complex of one oxygen vacancy and 2 hydrogen atoms near the a-La2O3/a-SiO2 interface (z = 1.6 Å into amorphous SiO2, with z = 0 at interface 1) was studied in HSE06 hybrid DFT (remark: one site in one model; a metastable level; the passivant doesn't stay bonded at the defect; the defect moves or rebonds away from this site; an unsure charge correction; its depth differs with its charge; this method missed its lab check), where its ε(+4/+2) − E_VBM, a-La2O3 equals 3.21 eV.
O incorporated on the P sublattice adjacent to N incorporated on the P sublattice (O_P–N_P) in zinc-blende indium(III) phosphide (charge -1, atom: O with 3 In at 2.16 to 2.19 Å, part of the defect) was studied in PBEsol ΔSCF on r2SCAN geometries (remark: such values missed their lab check; one k-point can split like atoms by about 0.3 eV), where its O 1s binding energy minus that of oxygen substituting for phosphorus in charge state +1 equals -1.19 eV.
Within rev-vdW-DF2, C2H2 adsorbed on Al/Cu-terminated θ-CuAl2(101) is found to have a minimum adsorbate–surface C–Al distance of 1.98 Å, a minimum adsorbate–surface C–Cu distance of 2.16 Å, a d(C–H) in the adsorbate of 1.10 Å and a C–C bond length in the adsorbate of 1.38 Å.
Pt incorporated on the Al sublattice (Pt_Al) in α-aluminium oxide in R-3c, #167 (charge 0, spin 1/2, about C1 symmetry, nucleus: Al with 6 O at 1.84 to 1.99 Å, 2.81 Å from the atom with the most spin) was studied in DD-PBE0 on HSE06 geometries (remark: the isotropic part lacks core polarization), where its ²⁷Al isotropic hyperfine coupling constant equals -5.82 MHz and its ²⁷Al dipolar hyperfine coupling b (A∥ = a_iso + 2b) equals 0.58 MHz.
Within HSE06 hybrid DFT, Mn incorporated on the Ti sublattice (Mn_Ti) in rutile (titania) (charge -2, spin 5/2, about D2h symmetry, nucleus: Ti with 6 O at 1.87 to 1.99 Å, 3.56 Å from the atom with the most spin, mean of 4 alike) is found to have a Voronoi atomic spin population ρ of 0.029 electrons, a p contribution to the site's PAW-sphere spin magnetisation of 0.001 electrons and a d-orbital spin population in the atom's PAW sphere of 0.029 electrons.
Within r2SCAN + T-matrix and Boltzmann transport, Y on Si's site in 4H-SiC in P63mc (4H polytype, quasi-cubic (k) Si site, neutral, 1 unpaired electron, 1e20 defects/cm³) (remark: this method missed its lab check; leaves out scattering by the defect's spin or reorientation; rough, as its electronic state depends on the k-points) is found to have a mean phonon scattering rate at 2 THz due solely to defect-induced IFC changes of 1.1 ns⁻¹, a mean phonon scattering rate at 3 THz due solely to defect-induced IFC changes of 9.5 ns⁻¹, a mean phonon scattering rate at 4 THz due solely to defect-induced IFC changes of 140 ns⁻¹, a mean phonon scattering rate at 6 THz due solely to defect-induced IFC changes of 220 ns⁻¹, a mean phonon scattering rate at 8 THz due solely to defect-induced IFC changes of 120 ns⁻¹ and a mean phonon scattering rate at 12 THz due solely to defect-induced IFC changes of 82 ns⁻¹.
Within RPBE//rev-vdW-DF2, the reaction HI* → H* + I* on Ru(0001) precovered with 1.9 chd per nm² (1.59 nm² cell, chd: 1,3-cyclohexadiene) (remark: the saddle is mainly another motion than the bond's breaking; the reactant is unbound in this method, so this means little) is found to have an intrinsic activation energy of the surface step, from the adsorbed reactant of 0.00 eV.
Within r2SCAN meta-GGA, oxygen interstitial (O_i) in amorphous In-Zn oxide with In:Zn = 1:3 (site in which it sits as a peroxide ion with charge 0, the two O atoms having Zn neighbours at 1.98, 2.04, 2.42 Å and at 1.98, 2.04 Å respectively, Fermi level at E_CBM, μ_O = ½E_tot(O2)) (remark: a learned potential made the glass; not checked against measurements, and a related check on crystals missed; a single hole may be bound too weakly; one site in one model; includes a lasting rearrangement of the glass) is found to have a formation energy at charge -1 of 0.28 eV.
Cr_1 on monolayer WSe2 was studied in transition-state theory on r2SCAN+rVV10 (remark: this method missed its lab check on barriers; only a scale, as the barrier is under 3 kT), where its rate constant k_hop(400 °C) per path, easiest direction equals 2.8e+11 s⁻¹.
Ru2Al3 in I4/mmm, #139 was studied in RPBE on rescaled r2SCAN geometries (remark: not checked against measurements), where its bulk ballistic G/A along [100] (T = 300 K) equals 0.478 ×10¹⁵ S/m².
Within optB88-vdW//rev-vdW-DF2, the elementary step cyclo[CH(O)CHCH2CH2CHCH]* → cyclo[CH(O)CHCHCH2CHCH]* + H* on the Rh(100) surface (remark: not checked against measurements) is found to have a ΔE_rxn (species adsorbed separately) of -0.45 eV.
Within HISS, Ti incorporated on the Y sublattice (Ti_Y) in cubic yttrium(III) oxide in Ia-3, #206 (on Y bonded to 6 O at 2.28 Å on average, magnetization 0 μB per cell at charge +1 and 1 μB per cell at charge 0) (remark: the host also self-traps holes; such values missed their lab check) is found to have a vertical optical emission energy, defect to valence band, charge 0 before capture of 2.47 eV and a vertical photoionization energy for hole emission from charge state +1 of 5.22 eV.